At the PET-OMAD-S (machine-learned potential) level, Ag5Cu3 (P4/mmm) (remark: without LO-TO splitting) shows a top optical phonon of 209 cm⁻¹.
At the PBEsol level, GeO4Ti (Cc) ((100)-plane biaxial strain: +1%) (remark: without LO-TO splitting) shows a top optical phonon of 1003 cm⁻¹.
According to HSE06, HgZn2SeTe2 (Imm2) (+1% uniaxial strain along [010], other dimensions held) (remark: without LO-TO splitting) has a top optical phonon of 192 cm⁻¹.
According to r²SCAN, Pt2Mo-type MoNi2 (Immm) ((001)-plane biaxial strain: -1.5%) (remark: without LO-TO splitting) has a top optical phonon of 272 cm⁻¹.
At the PBEsol level, MoNiSi2 (P4/nmm) (remark: without LO-TO splitting) shows a top optical phonon of 457 cm⁻¹.
According to PBEsol, AgLiRh4 (Pmmm) (remark: without LO-TO splitting) has a top optical phonon of 529 cm⁻¹.
At the PBEsol level, C3NbTa2W3 (P3m1) (remark: without LO-TO splitting) shows a top optical phonon of 681 cm⁻¹.
According to rVV10, GaSSeTl (R3m) (remark: without LO-TO splitting) has a top optical phonon of 264 cm⁻¹.
According to MACE-MPA-0 (machine-learned potential), Hf3Co2In3 (P-62m) (remark: without LO-TO splitting) has a top optical phonon of 176 cm⁻¹.
At the r²SCAN level, Ga4InSb5 (R3m) (remark: without LO-TO splitting) shows a top optical phonon of 221 cm⁻¹.
According to PBEsol, YScAg2 (P4/mmm) (remark: without LO-TO splitting) has a top optical phonon of 199 cm⁻¹.
At the rev-vdW-DF2 level, NOSb (Cc) (remark: doubtful: it relaxed to a cell whose proportions differ from the given one's by over 8%; without LO-TO splitting) shows a top optical phonon of 737 cm⁻¹.